Calculated properties

compound	case	functional	remark	stable charge state at the a-HfO2 VBM [e]	most stable charge state when EF lies at the CBM of a-HfO2 [e]
an O vacancy with added H near the interface of amorphous HfO2 on amorphous Al2O3	1.9 Å into the amorphous HfO2 from interface 1	hybrid DFT (HSE06)	one site in one model; shallow levels aren't counted; the passivant doesn't stay bonded at the defect; a nearby site is lower; a lower state of another sort isn't counted; includes a wider rearrangement of the stack	3	-1
O vacancy with 2 added H near the a-HfO2/a-SiO2 interface (model 2)	0.3 Å into the a-HfO2 from interface 1	hybrid DFT (HSE06)	one site in one model; shallow levels aren't counted; the passivant doesn't stay bonded at the defect; includes a wider rearrangement of the stack; its depth differs with its charge	4	0.00